Calculated properties

With HSE06 hybrid DFT, we obtain for a substitutional manganese impurity at the gallium site adjacent to interstitial lithium in wurtzite gallium(III) nitride (P6₃mc, #186) (charge +1, spin 2, about C1 symmetry, nucleus: Ga with 4 N at 1.94 to 1.96 Å, 3.14 Å from the atom with the most spin) a ⁶⁹Ga quadrupole coupling constant of 7.05 MHz, an asymmetry parameter of the electric-field-gradient (EFG) tensor of 0.22, a spin density integrated over the atom's Voronoi cell of 0.008 electrons, a s-orbital spin population in the atom's PAW sphere of 0.003 electrons, a l = 1 component of the spin population in the atom's PAW sphere of 0.004 electrons and a N_d↑ − N_d↓ in the atom's PAW sphere of 0.001 electrons.